| Crystal | Method | Remark | ΔE_el for the reaction [eV] | Reaction free energy at 200 °C with each gas at 1 bar [eV] | Reaction free energy at 300 °C with each gas at 1 bar [eV] | Reaction free energy at 400 °C with each gas at 1 bar [eV] |
|---|---|---|---|---|---|---|
| reaction RuCl2(CO)3(g) + 2 SiH(CH3)3(g) → Ru(s) + 2 SiCl(CH3)3(g) + 3 CO(g) + H2(g) | optB88-vdW//rev-vdW-DF2 | this method missed its lab check, putting depositions too far uphill | 0.17 | -1.85 | -2.23 | -2.60 |
| reaction MoCp(CO)2(NO)(g) + 5 H2O2(g) → Mo(s) + 6 CO2(g) + CO(g) + 15/2 H2(g) + 1/2 N2(g) | rev-vdW-DF2 | this method missed its lab check, putting depositions too far uphill | -13.48 | -20.08 | -21.14 | -22.21 |